First-principles data

compound & case & functional & remark & ¹⁷O quadrupolar coupling constant C_Q [MHz] \\
\hline
InGaZnO$_{4}$ in the amorphous phase & O atom (bonded to 1 Ga and 2 Zn at 1.83 to 1.98 Å), defect-free, melt-quenched sample 7 & r2SCAN with semicore states & such values missed their lab check; a learned potential made the glass & 2.62 \\